| formula | symmetry | system | theory | remark | E_f [eV] |
|---|---|---|---|---|---|
| C15 Co2Yb | - | Co_Yb (q = 0), 24-atom cell, Co-rich growth conditions | MACE-MPA-0 (machine-learned potential) | - | 0.6 |
| SrPdNiSb2 | P4/nmm | neutral Ni-on-Pd antisite, 30-atom cell, from the pure elements | MS2 | doubtful: it includes the strain energy of another functional's geometry | 0.7 |
| BiPd9Nb2 | P4/mmm | Pd_Nb (q = 0), 24-site supercell, all Δμ = 0 relative to the elemental phases | HSE | doubtful: it includes the strain energy of another functional's geometry | 0.5 |
| Sn6NiPd3 | P21/c | Va_Sn (q = 0) (next to 1 Ni, 4 Pd and 4 Sn), 40-site supercell, all Δμ = 0 relative to the elemental phases | SevenNet-l3i5 (machine-learned potential) | - | 1.2 |
| FeScLa2O6 | P-1 | Va_La (q = 0), 30-site supercell, all Δμ = 0 relative to the elemental phases | HSE | not the ground state; doubtful: it includes the strain energy of another functional's geometry | 11.8 |
| Al2Cu3Ag2 | R3m | Va_Al (q = 0) (next to 6 Al and 6 Cu), 28-site supercell, all Δμ = 0 relative to the elemental phases | PET-OMAD-S (machine-learned potential) | - | 1.5 |
| Mo3Rb2As3 | P-6m2 | Va_Mo (q = 0) (site 2 of 2), 32-site supercell, all Δμ = 0 relative to the elemental phases | N12 | doubtful: it includes the strain energy of another functional's geometry | 2.3 |
| KH3Cu2P2O8F2 | C2/m | F_i (q = 0), 36-site supercell, all Δμ = 0 relative to the elemental phases | MS-B86bl | doubtful: it includes the strain energy of another functional's geometry | 0.0 |
| Al3Fe4Ta | P4/mmm | Va_Al (q = 0) (next to 5 Al, 8 Fe and 1 Ta), 32-site supercell, all Δμ = 0 relative to the elemental phases | r²SCAN | doubtful: the cells may be in different spin or electronic states, so their differences needn't come from the stated change | 2.3 |
| Ag3Ti3S8 | R-3m | Va_S (q = 0) (next to 2 Ag and 2 Ti), 28-site supercell, all Δμ = 0 relative to the elemental phases | r²SCAN | - | 1.4 |
| Zr5YN6 | C2/m | Va_Zr (q = 0) (site 3 of 3), 36-site supercell, all Δμ = 0 relative to the elemental phases | SG4 | doubtful: it includes the strain energy of another functional's geometry | 3.9 |
| Cu2Sc5 | C2/c | Va_Cu (q = 0), 28-atom cell, Sc-rich growth conditions | GGA-PBEsol | - | 1.0 |
| GaCuCa4 | I422 | O_i (q = 0), 24-site supercell, all Δμ = 0 relative to the elemental phases | LDA | doubtful: it includes the strain energy of another functional's geometry | -5.8 |
| Ru6YP4 | P-6m2 | P_Ru (q = 0) (11-fold site), 33-site supercell, all Δμ = 0 relative to the elemental phases | LDA | doubtful: it includes the strain energy of another functional's geometry | 1.4 |
| Ge3Si13 | Pmm2 | Si_Ge (q = 0) (site 3 of 3), 32-atom cell, Ge-rich growth conditions | MACE-MPA-0 (machine-learned potential) | - | -0.1 |
| La2AsSe | P4/mmm | Se_i (q = 0), 32-site supercell, all Δμ = 0 relative to the elemental phases | HSE | doubtful: it includes the strain energy of another functional's geometry | 0.9 |
| In5Pt11 | P2/m | Va_Pt (q = 0) (site 6 of 7), 32-atom cell, Pt-rich growth conditions | PET-OMat-S (machine-learned potential) | - | 0.9 |
| RbMgBO3 | P213 | neutral Li interstitial, 24-atom cell, from the pure elements | r²SCAN | - | 1.7 |
| ZnO | P3m1 | H_i (q = 0), 30-atom cell, O-rich growth conditions | r²SCAN+D3(BJ) | - | 1.6 |
| TiHfSi2O8 | P3 | Va_Si (q = 0) (site 2 of 2), 36-site supercell, all Δμ = 0 relative to the elemental phases | SevenNet-0 (machine-learned potential) | - | 13.8 |
| Ga3Cu8Ca3 | P-1 | Va_Cu (q = 0) (next to 3 Ca, 3 Cu and 4 Ga), 28-site supercell, all Δμ = 0 relative to the elemental phases | HSE | doubtful: it includes the strain energy of another functional's geometry | 0.7 |
| SnTlCl3 | P-1 | Sn_i (q = 0), 30-site supercell, all Δμ = 0 relative to the elemental phases | HSE | doubtful: it includes the strain energy of another functional's geometry | 1.9 |
| In3Ga3AsSb5 | Cm | neutral In-on-Ga antisite (next to 4 Sb), 36-atom cell, from the pure elements | HSE | doubtful: it includes the strain energy of another functional's geometry | 0.0 |
| Sc4PSe2S | P2/m | Va_Sc (q = 0) (next to 2 P, 1 S and 3 Se), 32-site supercell, all Δμ = 0 relative to the elemental phases | r²SCAN+rVV10 | - | 2.2 |
| VMo2WSe8 | Pmm2 | W_Se (q = 0) (next to 2 Mo and 1 V), 24-site supercell, all Δμ = 0 relative to the elemental phases | rVV10 | - | 3.9 |
| Al3Sc5N8 | P4mm | Va_Al (q = 0) (site 2 of 2), 32-site supercell, all Δμ = 0 relative to the elemental phases | SevenNet-l3i5 (machine-learned potential) | - | 5.8 |
| Rh6BSn4 | P63/mmc | Va_Rh (q = 0), 44-site supercell, all Δμ = 0 relative to the elemental phases | r²SCAN+SOC | doubtful: it includes the strain energy of another functional's geometry | 1.4 |
| Ga3Zn4CuLa2 | P-4m2 | H_i (q = 0), 30-site supercell, all Δμ = 0 relative to the elemental phases | GGA-PBEsol | - | -0.6 |
| CuPd5Se8 | I-4m2 | Va_Se (q = 0) (next to 1 Cu and 3 Pd), 28-site supercell, all Δμ = 0 relative to the elemental phases | r²SCAN | - | 1.2 |
| Zn6Ag5La3 | C2/m | Va_Zn (q = 0) (8-fold site), 28-site supercell, all Δμ = 0 relative to the elemental phases | SevenNet-0 (machine-learned potential) | - | 0.8 |
| MgSc4C2S | P-6m2 | neutral S vacancy, 32-atom cell, from the pure elements | OFR2 | doubtful: it includes the strain energy of another functional's geometry | 4.5 |
| Co3Fe | I4/mmm | O_i (q = 0), 32-atom cell, Co-rich growth conditions | GGA-PBEsol | doubtful | -0.4 |